Crystal & Space group & System & Theory & Remark & Result & experimental value \\
\hline
amorphous gallium-zinc oxide (1:1 Ga:Zn) & - & Ga atom (bonded to 4 O; 3.00 Å from the defect) at interstitial H (charge -1; as H on metal; nearest metals Zn at 1.6 Å, Zn at 1.9 Å, Ga at 2.2 Å, Ga at 3.0 Å and Ga at 3.1 Å) & LAK on r2SCAN geometries & such values missed their lab check; a learned potential made the glass; usually not the lowest form at this charge; the sign means little, as η is near 1 & C_Q (e²qQ/h) of ⁷¹Ga 12.9 MHz & - \\
reaction Ti(N(CH3)2)2N* + H* → Ti(N(CH3)2)N* + HN(CH3)2* on N/Ti-terminated TiN(100) & - & - & rev-vdW-DF2 & this method puts whole depositions too far uphill & reaction energy at infinite separation of the adsorbed species 0.91 eV & - \\
formation of SiH2N(CH3)2 and H2O from SiH3N(CH3)2 and OH via gas-phase abstraction & - & - & PBE0-D3(BJ)//ωB97X-D3(BJ) & the same calculation in ωB97M-V missed its lab check on activation energies & doublet TS enthalpy relative to isolated reactants (T = 298 K) -17.0 kJ mol⁻¹ & - \\
the gas-phase reaction GaH3(CO) → GaH3 + CO & - & - & r2SCAN-D4//PBE0-D3(BJ) & this method missed its lab check & enthalpy of bond dissociation at 298 K 44.6 kJ mol⁻¹ & - \\
gaseous IrI4 & - & name: iridium tetraiodide & CCSD(T)//ωB97X-D3(BJ) & not checked against measurements; probably a little low, as the bonds to iodine come out too short & VEA 3.37 eV & - \\
amorphous In-Ga-Zn-O (In:Ga:Zn = 1:1:2) & - & O atom (bonded to 3 In and 1 Zn; 3.75 Å from the defect) at an O vacancy (charge 0; the missing O was bonded to 1 In and 2 Zn; nearest metals In at 1.8 Å, Zn at 1.8 Å, Zn at 2.2 Å, Zn at 2.8 Å and In at 3.4 Å) & DFT (r2SCAN) & such values missed their lab check; a learned potential made the glass & oxygen-17 quadrupolar coupling C_Q -2.19 MHz; asymmetry parameter of the nuclear quadrupole interaction 0.89 & - \\
outward B diffusion at Rh(111) & - & θ_B = 1.8 nm⁻², IS: lowest subsurface minimum at depth ≤ 2.15 Å, FS: lowest on-surface minimum & rev-vdW-DF2 + harmonic transition-state theory & not checked against measurements & log₁₀[k(200 °C)/s⁻¹] -3.2; log₁₀[k(300 °C)/s⁻¹] -0.3; log₁₀[k(400 °C)/s⁻¹] 1.7 & - \\
cyclo[CH(SiH3)CHCHCHCH]* → cyclo[CH(SiH2)CHCHCHCH]* + H* on Si-terminated RhSi(011) (MnP type, b < a < c) & - & - & r2SCAN+rVV10//rev-vdW-DF2 & the same calculation in rev-vdW-DF2 missed its lab check; the barrier may be too low, as DFT didn't follow the whole path; it probably has a faster way to split & ETS − E(gas-phase reactant) -1.98 eV & - \\
gas-phase dissociation Zr(SiH3)(OMe)3 → Zr(OMe)3 + SiH3 & - & - & ωB97M-V//ωB97X-D3(BJ) & not checked against measurements & bond dissociation energy at 0 K 2.68 eV & - \\
Hf0.5Zr0.5O2 (polar orthorhombic, Pca2_1) co-doped with Al on 6.25% and Y on 6.25% of cation sites, with charge-compensating vacancies on 3.12% of the O sublattice & - & zero stress, single Hf14Zr14Al2Y2O62 SQS, homogeneous polarization switching via Pbcm, O ions crossing the cation planes & r2SCAN+rVV10 & this method missed its lab check; real films switch at far lower fields & intrinsic Ec from the steepest slope of the path (forward) 14.7 MV/cm; intrinsic coercive field from max. dE/dP along the path, backward switching 16.1 MV/cm & - \\
the gas-phase abstraction NiCl2 + H → NiCl + HCl & - & - & transition-state theory with Eckart tunneling on ωB97M-V//ωB97X-D3(BJ) & not checked against measurements; in ωB97M-V at 300 °C it's limited by collisions, so only an upper bound; overstated, as the saddle lies below the reactants & log10(k∞/cm³ molecule⁻¹ s⁻¹) at 100 °C -8.7; log10(k∞/cm³ molecule⁻¹ s⁻¹) at 200 °C -8.6; log10(k∞/cm³ molecule⁻¹ s⁻¹) at 300 °C -8.6; log10(k∞/cm³ molecule⁻¹ s⁻¹) at 400 °C -8.5 & - \\
gaseous IrOBr & - & name: bromooxoiridium & r2SCAN-D4//ωB97X-D3(BJ) & not checked against measurements & IP_vert 9.73 eV; ionization energy (adiabatic) 9.63 eV; VEA 2.35 eV & - \\
pristine RuAl (110) facet & - & C atom (bonded to H, C and S, and to Ru of the surface; one of 2 alike) of intact adsorbed thiophene, surface coverage 1.00 nm⁻² & RPBE ΔSCF on r2SCAN+rVV10 geometries & its lab check passed, but had no case like this; at best metastable, as a reacted form is lower & C 1s core-electron binding energy (CEBE) from EF on a scale anchored to one measured line 284.28 eV & - \\
α-quartz SiO2(0001) with 9.7 geminal silanols per nm² & - & C atom (in C11H25HfN3; bonded to H, 2 C and Hf; one of 5 alike) of reacted HfCp(NMe2)3 (turned into C11H25HfN3 (with H2 from the slab, on O)), coverage 0.70 per nm² & r2SCAN ΔSCF on r2SCAN+rVV10 geometries & not checked against measurements; other products may be lower & C 1s binding energy shift relative to C bonded to H, 2 C and Hf in gas-phase HfCp(NMe2)3 1.03 eV; initial-state part of the C 1s shift (relative to C bonded to H, 2 C and Hf in gaseous HfCp(NMe2)3) 1.65 eV; final-state (screening) part of the C 1s shift (relative to C bonded to H, 2 C and Hf in gaseous HfCp(NMe2)3) -0.62 eV & - \\
CH3CH(CH2)CH3 adsorbed on Al/Sc-terminated Al3Sc(111) & - & surface cell area 1.16 nm² & RPBE//rev-vdW-DF2 & not checked against measurements & average formation energy per adsorbate at a coverage of 0.9 nm⁻², relative to gas-phase CH4 and H2 3.38 eV; average formation energy per adsorbate at a coverage of 1.7 nm⁻², relative to gas-phase CH4 and H2 3.29 eV; average formation energy per adsorbate at a coverage of 2.6 nm⁻², relative to gas-phase CH4 and H2 3.37 eV; average formation energy per adsorbate at a coverage of 3.4 nm⁻², relative to gas-phase CH4 and H2 3.40 eV; average formation energy per adsorbate at a coverage of 4.3 nm⁻², relative to gas-phase CH4 and H2 3.81 eV; average formation energy per adsorbate at a coverage of 5.2 nm⁻², relative to gas-phase CH4 and H2 4.22 eV & - \\
amorphous InGaZnO4 of low density (5.53 g/cm³) & - & O atom (neighbours Zn at 1.87 Å (which has 4 O), In at 2.03 Å (4 O), In at 2.08 Å (5 O)), defect-free, quenched sample 6 & LAK ΔSCF on r2SCAN geometries & not checked against measurements; a learned potential made the glass & O 1s XPS binding energy shift vs. the mean over O atoms in the defect-free film -0.04 eV & - \\
SiClCH3 adsorbate on Ir(111) & - & - & rev-vdW-DF2 & this method missed its lab check & formation energy referenced to gas-phase CH4, SiH4, HCl and H2 -2.82 eV & - \\
Ge-I & - & P interstitial, atoms exchanged with reservoirs of the pure elements & rev-vdW-DF2 with HSE06 band edges & an unsure finite-size correction; a lower state may be missing; not checked against measurements & formation energy for EF in the middle of the band gap 3.27 eV; ground-state defect charge for EF − EV = Eg/2 1 e & - \\
HfO2:Sr (Pca2₁, 3.12% cation-site substitution, 1.56% of O sites vacant for charge balance) & - & (001)-oriented film at +3% epitaxial strain, biaxial, one Hf31SrO63 special quasirandom structure, uniform switching through the Pbcm phase, oxygen ions passing through the cation planes & DFT (LDA) & the same calculation in r2SCAN+rVV10 missed its lab check; real films switch at far lower fields & intrinsic Ec from the steepest slope of the path (forward) 16.5 MV/cm; intrinsic coercive field from max. dE/dP along the path, backward switching 16.5 MV/cm & - \\
h-BN & P63/mmc & Br on N's site & r2SCAN+rVV10 & - & QTAIM charge of the Br atom with the defect in the +2 charge state -0.58 e; QTAIM charge of the Br atom with the defect in the +1 charge state -0.56 e; QTAIM charge of the Br atom with the defect in the 0 charge state -0.53 e; QTAIM charge of the Br atom with the defect in the -2 charge state -0.60 e & - \\
gas-phase reaction Ir(acac)(chd) → Ir(acac) + chd & - & acac: acetylacetonato, chd: 1,3-cyclohexadiene & a collision-limit estimate on r2SCAN-D4//PBE0-D3(BJ) & not checked against measurements & upper bound on log10(k∞/s⁻¹) at 200 °C -25.3; upper bound on log10(k∞/s⁻¹) at 300 °C -17.4; upper bound on log10(k∞/s⁻¹) at 400 °C -11.8 & - \\
the gas-phase dissociative electron attachment e⁻ + Si(CF3)Cl3 → SiCl3⁻ + CF3 & - & - & B2GP-PLYP-D3(BJ)//ωB97X-D3(BJ) & not checked against measurements & thermodynamic energy threshold E_thr at 0 K 0.67 eV & - \\
isolated Kr⁰–In⁰ atom pair & - & lowest electronic state found, unrestricted calculation & scalar-relativistic MP2 & unlike r2SCAN's & net number of unpaired spins at a separation of 0.6 Å 1 & - \\
otherwise H-covered Si(110) & - & band of the Si-Si stretch of SiH3 bonded to Si (mixed with the motion of the slab's own bonds; Si-Si stretch of SiH2 bonded to two Si; one mode per cell) at the reacting site after the step Si2H6(g) → Si2H5* + H* (at two bonded surface atoms (bare Si and bare Si)), 1.3 nm² cell & r2SCAN+rVV10 & the product may have lower forms; less sure, as it couples to atoms that were held & vibrational frequency in the harmonic approximation 382 cm⁻¹; harmonic freq. (deuterated, H → D) 339 cm⁻¹ & - \\
a 2-atom Cu cluster on bare α-MoO3(010) & - & lowest form found, unreacted with the surface & HSE06+D3(BJ)//r2SCAN+rVV10 & the same calculation in r2SCAN+rVV10 missed its lab check; may include a change of the surface itself; the program warned about an electronic state & cluster binding energy per atom vs. separated adatoms on the surface (positive = bound) 0.07 eV; dissociation energy for loss of one atom as an isolated adatom 0.13 eV; binding energy per atom relative to free atoms (positive = bound) 2.36 eV & - \\
SiClOH_ads → SiOH_ads + Cl_ads on silicon-terminated Mo3Si(110) & - & - & r2SCAN+rVV10//rev-vdW-DF2 & the same calculation in rev-vdW-DF2 missed its lab check & ETS − EIS, with the adsorbed reactant as initial state 0.49 eV & - \\
substitutional As on the Si sublattice at the Σ5 (310)/[001] STGB in fluorite NiSi2 & - & solute concentration at the boundary of 1 atom/0.92 nm² & RPBE & not checked against measurements & segregation energy at the most stable site, relative to a substitutional site in bulk NiSi2 (negative = favorable segregation) -0.49 eV & - \\
wurtzite GaN with La on 16.7% of the cation sites & - & (0001) film at -2% biaxial strain, one quasi-random Ga40La8N48 cell & r2SCAN+rVV10 & - & mean Born effective charge of Ga, ⊥ c 2.66 e; average Born effective charge of Ga, ∥ c 2.80 e; mean Born effective charge of La, ⊥ c 3.91 e; average Born effective charge of La, ∥ c 4.13 e; mean Born effective charge of N, ⊥ c -2.87 e; average Born effective charge of N, ∥ c -3.03 e & - \\
A-type La2O3 & - & Al substitutional on La, charge 0, C3 but nearly C3v symmetry, local vibrational mode: the 3rd highest of 3, mainly a stretch of O-Al & DFT (r2SCAN) & - & proportion of the vibrational mode's kinetic energy localised on the aluminum of the defect 0.31; fraction of the mode's kinetic energy on one O atom 1.81 Å from the defect Al atom 0.21; mode kinetic energy fraction on O at 1.80 Å from the defect Al atom (higher value of 2 such neighbors) 0.12; fractional contribution to the mode's kinetic energy from the smaller contributor of 2 oxygen atoms 1.80 Å from the defect's aluminum 0.11; fraction of the mode's kinetic energy on one O atom 1.79 Å from the defect Al atom 0.10; vibration angle of the defect's Al atom with respect to the c-axis 2 ° & - \\
ZrSi2(021) slab & Cmcm, orthorhombic & outer planes as cut: Zr/Zr/Si/Si at depths of 0.0/0.3/0.9/1.3 Å, axes: 3.7 × 14.8 × 3.7 Å & r2SCAN+rVV10//rev-vdW-DF2 & not checked against measurements & electron work function 3.15 eV & ZrSi2 (Cmcm): work function = 3.9 eV (approximate mid-value of reported values) \\
amorphous indium-gallium oxide (1:5 In:Ga) & - & Ga atom (bonded to 5 O; 3.05 Å from the defect) at an O vacancy holding two H (charge +2; as one H on metal and a hydroxyl; the missing O was bonded to 1 In and 3 Ga; nearest metals Ga at 1.9 Å, Ga at 2.2 Å, Ga at 2.3 Å, In at 2.5 Å and Ga at 3.6 Å) & DFT (r2SCAN) & not checked against measurements; a learned potential made the glass; without the cell's charged background, about 0.2 eV higher per unit of positive charge; with the core hole its sign may differ & initial-state chemical shift of the Ga 1s binding energy from its mean in the defect-free film 0.26 eV; initial-state Ga 1s core-level binding energy shift relative to the same atom in the defect-free structure 0.05 eV & - \\
gaseous TiCl3(O2CH) & - & name: trichloro(formato)titanium & ωB97M-V without VV10//ωB97X-D3(BJ) & - & permanent dipole moment 2.66 D & - \\